DFT results

RuRh (P4/mmm) | RPA@r2SCAN | mixing enthalpy (reference states: Rh and Ru, both in space group Fm-3m) 23.29 meV/atom